Simulation summary

PBEsol run on polar Pca2₁ phase of Hf₀.₅Zr₀.₅O₂ with 9.38 cat.% Ga and 9.38 cat.% V, fully relaxed, one Hf₁₃Zr₁₃Ga₃V₃O₆₄ special quasirandom structure (SQS), single-domain, x_1 along the long axis and x_3 along P, with P referenced to fluorite (remark: not checked against measurements) finished: piezoelectric strain coefficient d33 = -0.5 pm/V, piezoelectric strain coefficient d31 = -11.4 pm/V, piezoelectric strain coefficient d32 = -2.0 pm/V, piezoelectric strain coefficient d15 = -14.2 pm/V, piezoelectric strain coefficient d24 = 8.5 pm/V, film piezoelectric modulus d33,f under substrate clamping, along c = -3.72 pm/V